{"formula": "monoclinic ScCr3W2", "sg": "Cm", "xc": "DFT-r2SCAN", "remark": "doubtful", "alloy formation enthalpy from the C2/m parent compounds ScCr5 and ScW5 [meV per atom]": 53.17}